DFT results

Cu₄Ge₄Ta₅ [I4/m], (101)-oriented surface, 3.4 Å thick film; r²SCAN; workfunction: 4.29 eV
AlPd₄Sc₅ [P4/mmm], (110)-oriented surface, 9.3 Å thick film; r²SCAN; workfunction: 3.65 eV
Au₄In₂SbSn [I4/mmm], (100)-oriented surface, 11.2 Å thick film; r²SCAN; workfunction: 4.26 eV
CuGe₂Pd₈ [Immm], (001)-oriented surface, 11.5 Å thick film; HSE; workfunction: 4.90 eV
V5Ru2Fe [I4/mmm], (100) surface, 10.3 Å film; HSE; workfunction: 4.84 eV
PPt₃Y [I4mm], (100)-oriented surface, 5.9 Å thick film; MS1; workfunction: 4.20 eV
Ge₂PdPt₅Si [Amm2], (010)-oriented surface, 17.1 Å thick film; r²SCAN; workfunction: 5.01 eV
BiGa₄In [P6/mmm], (112̄0)-oriented surface, 7.1 Å thick film; r²SCAN; workfunction: 4.11 eV
MgSc3Ir2 [P4/mmm], (110) surface, 8.8 Å film; r2SCAN+SOC; workfunction: 3.75 eV
AuIr₂La₃Mg₃ [P6̄2m], (101̄0)-oriented surface, 13.1 Å thick film; SOGGA; workfunction: 2.38 eV
NbNi [P4/mmm], (110)-oriented surface, 5.7 Å thick film; GGA-PBEsol; workfunction: 4.16 eV
Ca₄Rh₂Zn₃ [C2/m], (001)-oriented surface, 13.1 Å thick film; r²SCAN; workfunction: 2.80 eV
Ge₂RhYZn [I4̄m2], (100)-oriented surface, 4.0 Å thick film; r2SCAN+rVV10; workfunction: 4.04 eV
YNi4Ga2Al [R-3m], (10-10) surface, 5.8 Å film; HSE; workfunction: 4.06 eV
Co₃FePd₂ [P3m1], (112̄0)-oriented surface, 5.2 Å thick film; GGA-PBEsol; workfunction: 4.55 eV
MoRu₂ [P6₃/mmc], (0001)-oriented surface, 19.6 Å thick film; WC; workfunction: 4.85 eV
GeLaPPd [P4/nmm], (100)-oriented surface, 6.2 Å thick film; r²SCAN; workfunction: 3.65 eV
AgAuIn [P4/nmm], (100)-oriented surface, 8.9 Å thick film; BEEF-vdW; workfunction: 4.47 eV
FeRhS₄ [P2₁/c], (010)-oriented surface, 8.2 Å thick film; r²SCAN; workfunction: 4.77 eV
AuMoTi₂ [P4/mmm], (110)-oriented surface, 9.1 Å thick film; mBEEF; workfunction: 4.39 eV
Al₃AuSi₂Y₃ [P6̄2m], (101̄0)-oriented surface, 12.0 Å thick film; mBEEF; workfunction: 2.96 eV
NbVRu2 [P4/mmm], (110) surface, 6.2 Å film; GGA-PBEsol; workfunction: 4.73 eV
Co₂Ni₄Zr [I4/mmm], (101)-oriented surface, 3.7 Å thick film; AM05; workfunction: 4.48 eV
Mo2Rh2Pt5 [C2/m], (100) surface, 8.2 Å film; DFT-LDA; workfunction: 5.12 eV